Computed values

Q: What does r2SCAN+U give for FeZrF6 (iron zirconium fluoride) (P-1, #2)?
A: The nearest neighbours (Zr–F) is 2.01 Å and the nearest neighbours (Fe–F) is 2.02 Å.

Q: What does r2SCAN+rVV10 give for KCdInBr6 (potassium cadmium indium bromide) (P-31c, #163)?
A: The nearest neighbours (In–Br) is 2.69 Å, the nearest neighbours (Cd–Br) is 2.77 Å and the nearest neighbours (K–Br) is 3.22 Å.

Q: What does r2SCAN+rVV10 give for In3SbS6 (P21/m)?
A: The nearest neighbours (In–S) is 2.48 Å and the nearest neighbours (Sb–S) is 2.52 Å.

Task: estimate the r²SCAN result for Pt4B (I41/amd).
Answer: nearest neighbours (Pt–B) 2.03 Å

Task: estimate the r²SCAN result for AuSbOSe (P21).
Answer: nearest neighbours (Sb–O) 2.03 Å and nearest neighbours (Au–Se) 2.42 Å

Task: estimate the r²SCAN result for Sc6AgC3 (scandium silver carbide) (P21/m, #11).
Answer: nearest neighbours (Sc–C) 2.24 Å and nearest neighbours (Sc–Ag) 2.69 Å

Q: What does r²SCAN give for Co4Ir intermetallic (Imma, #74)?
A: The nearest neighbours (Co–Co) is 2.28 Å and the nearest neighbours (Co–Ir) is 2.51 Å.

Task: estimate the r2SCAN+rVV10 result for Ba5S4Br (Immm, #71).
Answer: nearest neighbours (Ba–S) 3.07 Å and nearest neighbours (Ba–Br) 3.20 Å

Q: What does r²SCAN give for CrNiP2 (chromium nickel phosphide) (Pmc21, #26)?
A: The nearest neighbours (Ni–P) is 2.26 Å and the nearest neighbours (Cr–P) is 2.27 Å.

Task: estimate the r²SCAN result for La3Rh2IrSn3 (P-62m).
Answer: nearest neighbours (Ir–Sn) 2.81 Å, nearest neighbours (Rh–Sn) 2.90 Å and nearest neighbours (La–Rh) 3.10 Å

Q: What does r2SCAN+rVV10 give for BaCd2S3 (Cmc21)?
A: The nearest neighbours (Cd–S) is 2.52 Å and the nearest neighbours (Ba–S) is 3.04 Å.

Q: What does r²SCAN give for V6Mn5Ir intermetallic (Immm, #71)?
A: The nearest neighbours (V–Mn) is 2.59 Å and the nearest neighbours (V–Ir) is 2.61 Å.

Task: estimate the r²SCAN result for YIrAl4 (Cmcm).
Answer: nearest neighbours (Ir–Al) 2.41 Å, nearest neighbours (Al–Al) 2.64 Å and nearest neighbours (Y–Al) 3.00 Å

Task: estimate the r2SCAN+rVV10 result for Rb2BaCaCl6 (rubidium barium calcium chloride) (P21/c, #14).
Answer: nearest neighbours (Ca–Cl) 2.72 Å, nearest neighbours (Ba–Cl) 3.01 Å and nearest neighbours (Rb–Cl) 3.25 Å

Task: estimate the r²SCAN result for La2Ni3AgGa4 (P-4m2).
Answer: nearest neighbours (Ni–Ga) 2.39 Å, nearest neighbours (Ag–Ga) 2.54 Å and nearest neighbours (La–Ga) 3.23 Å

Task: estimate the r²SCAN result for Ca8RhPd2 intermetallic (Cm, #8).
Answer: nearest neighbours (Ca–Pd) 2.87 Å and nearest neighbours (Ca–Rh) 2.93 Å

Q: What does r2SCAN+U give for Cs2Zn3NpF12 (R-3m)?
A: The nearest neighbours (Zn–F) is 1.97 Å, the nearest neighbours (Np–F) is 2.18 Å and the nearest neighbours (Cs–F) is 3.20 Å.

Q: What does r²SCAN give for Ni2Ga2Ge (nickel gallium germanide) (P-3m1, #164)?
A: The nearest neighbours (Ni–Ga) is 2.41 Å and the nearest neighbours (Ni–Ge) is 2.42 Å.

Q: What does r²SCAN give for ScTiFeCo (F-43m)?
A: The nearest neighbours (Sc–Co) is 2.63 Å, the nearest neighbours (Sc–Fe) is 2.63 Å and the nearest neighbours (Ti–Fe) is 2.63 Å.

Task: estimate the r²SCAN result for TiV4Ru5 intermetallic (P4/mmm, #123).
Answer: nearest neighbours (V–Ru) 2.60 Å and nearest neighbours (Ti–Ru) 2.63 Å

Task: estimate the r²SCAN result for BaCaZnO3 (Cmcm).
Answer: nearest neighbours (Zn–O) 1.92 Å, nearest neighbours (Ca–O) 2.39 Å and nearest neighbours (Ba–O) 2.79 Å

Q: What does r²SCAN give for Os2Sr6ON6 (R-3, #148)?
A: The nearest neighbours (Os–N) is 1.83 Å and the nearest neighbours (Sr–O) is 2.54 Å.

Q: What does r2SCAN+U give for CuMgPtO4 (copper magnesium platinum oxide) (Imma, #74)?
A: The nearest neighbours (Cu–O) is 1.98 Å, the nearest neighbours (Mg–O) is 1.98 Å and the nearest neighbours (Pt–O) is 2.02 Å.

Q: What does r²SCAN give for CoPtAl2 intermetallic (P4/mmm, #123)?
A: The nearest neighbours (Co–Al) is 2.49 Å and the nearest neighbours (Pt–Al) is 2.64 Å.